DFT results

CdSiN2 (Pmc2_1), (010) facet by the study of adsorption in HSE06+D4 (starting from r2SCAN's structures) => CO adsorption energy (HSE06+D4) -0.93 eV